* MgZn3O4 [#156], biaxial ε_∥ = +2%, (0001) plane: DFT (PBEsol) volume per atom 12.1 Å3/atom